CuGaSTe (I2_12_12_1, No. 24) was studied in HISS, where its bulk modulus equals 65 GPa.
Ag3BiSe4 (P-43m, No. 215) was studied in AM05, where its bulk modulus equals 50 GPa.
La3CdAl3Ge2 (P-62m) was studied in PET-MAD-S 1.6 (machine-learned potential), where its bulk modulus equals 67 GPa.
Ba2ZnAgN (P4/mmm, No. 123) was studied in PBEsol, where its bulk modulus equals 46 GPa.
Within EAM (force field), W3Mo3Pt2 (P-4m2) is found to have a bulk modulus of 157 GPa.
Ti3WAl4 (C2/m, No. 12) was studied in EAM (force field), where its bulk modulus equals 96 GPa.
TiNbRu6 (P4/mmm, No. 123) was studied in PET-MAD-S 1.6 (machine-learned potential), where its bulk modulus equals 233 GPa.
Within PET-OMAD-S (machine-learned potential), TlInTeS4 (I-4, No. 82) is found to have a bulk modulus of 18 GPa.
Within PBEsol, NbTaCN (P31m, No. 157) is found to have a bulk modulus of 290 GPa.
SrSn2Se3 (P-3m1, No. 164) was studied in PET-OMAD-S (machine-learned potential), where its bulk modulus equals 48 GPa.
Ba6Se3Te2S (C2/m, No. 12) was studied in PBEsol, where its bulk modulus equals 38 GPa.
Ta5Ni2 (I4/mmm) was studied in SevenNet-0 (machine-learned potential), where its bulk modulus equals 220 GPa.
cubic perovskite barium metasilicate (Pm-3m, No. 221) was studied in LDA, where its bulk modulus equals 216 GPa.
Within PET-OMat-S+D3(BJ) (machine-learned potential), ZrIrSb (F-43m) is found to have a bulk modulus of 158 GPa.
AlIn3O4 (Amm2, No. 38) was studied in HISS, where its bulk modulus equals 111 GPa.
Within EAM (force field), ZrPd5 (Cmmm, No. 65) is found to have a bulk modulus of 148 GPa.
PtCo3Al4 (P4/mmm, No. 123) was studied in PBEsol, where its bulk modulus equals 197 GPa.
Within PBEsol, Ga6P3Sb2As (Cm, No. 8) is found to have a bulk modulus of 68 GPa.
Within r2SCAN, Mg3NbN3 (Cmcm, No. 63) is found to have a bulk modulus of 108 GPa.
In4PAsSb2 (Pmm2, No. 25) was studied in PET-OMat-S (machine-learned potential), where its bulk modulus equals 43 GPa.
ZrSnTi2Te8 (C2/m) was studied in rVV10, where its bulk modulus equals 32 GPa.
Sc2SiGeS6 (R3) was studied in HSE06+D3(BJ), where its bulk modulus equals 42 GPa.
Within PBEsol, Al6P3As2Sb (P3m1, No. 156) is found to have a bulk modulus of 74 GPa.
Cd4ZnHgSe6 (P1, No. 1) was studied in Stillinger-Weber (force field), where its bulk modulus equals 56 GPa.